DFT results

compound	case	theory	remark	log10[k(250 °C)/s⁻¹] for the adsorbed precursor state reacting
amorphous Si3N4 with 4.3 NH2 and 4.3 NH per 100 Å² of surface	reaction [C5H7O2]* + Hf(NEtMe)4 → NEtMe* + [C5H7O2]Hf(NEtMe)3 (Hf(NEtMe)4 = tetrakis(ethylmethylamido)hafnium) at a full inhibitor layer of acetylacetone (enol) (bound by Hacac + NH2* → C5H7O2* + NH3; 3.4 per nm²), less one molecule per cell,, 1.16 nm² cell, gas at 10 Pa	transition-state theory on ωB97M-V//r2SCAN+rVV10	not checked against measurements; crowded by its periodic images; from a constrained structure, not a true saddle; its edge-sharing tetrahedra may be unusually reactive; one patch of a glass that a learned potential made; the slab has a lower form; with estimated vibrations	-24.1